First-principles data

compound  symmetry  functional  RPA formation energy per O atom [eV]
Sr₆Y₂Al₄O₁₅  C2, monoclinic  derived from the RPA on formation and cohesion (on r2SCAN's orbitals)  -6.13
AlVO₃  R3̄, rhombohedral  derived from the RPA on formation and cohesion (on r2SCAN's orbitals)  -4.83
La₄Y₂O₉  C2/m, monoclinic  derived from the RPA on formation and cohesion (on r2SCAN's orbitals)  -6.15